- BaGeO3 (001) (P212121)/Ba2ZrO4 (110) (I4/mmm) stack, fit 2: r2SCAN+rVV10 work of interfacial separation 0.875 J/m^2, shortest distance across the interface 1.88 Å, interface dipole Δ -1.24 eV
- Fm-3m Al(111) on I4/mcm KInTe2(110), fit 2: r2SCAN+rVV10 (remark: this method failed a lab check: work of separation) work of interfacial separation 0.268 J/m^2
- GeS2 (001) (P21/c)/Ba2HfS4 (110) (I4/mmm) stack: r2SCAN+rVV10 work of interfacial separation 0.303 J/m^2, shortest distance across the interface 2.85 Å, interface dipole Δ -0.343 eV
- CaSc2O4 (001) (Pnma)/MgSe2 (100) (Pa-3) stack: r2SCAN+rVV10 work of interfacial separation 0.877 J/m^2, shortest distance across the interface 2.00 Å, interface dipole Δ -0.764 eV
- Pd3Sn (110) (Pm-3m)/ZnGeAs2 (110) (I-42d) stack: r2SCAN+rVV10 (remark: this method failed a lab check: work of separation) work of interfacial separation 1.99 J/m^2
- V (100) (Im-3m)/ZrN (100) (Fm-3m) stack: r2SCAN+rVV10 work of interfacial separation 3.36 J/m^2, shortest distance across the interface 2.06 Å, work function difference (film minus the substrate) 1.91 eV
- Cu2ZnGeS4 (001) (I-42m)/SrTiO3 (100) (Pm-3m) stack: r2SCAN+rVV10 work of interfacial separation 0.962 J/m^2, shortest distance across the interface 1.92 Å, interface dipole Δ -0.194 eV
- Pnma SrTa2O6(101) on P63mc ZnS(10-10) [4H polytype]: r2SCAN+rVV10 work of interfacial separation 0.872 J/m^2, shortest distance across the interface 1.95 Å, interface dipole Δ -2.05 eV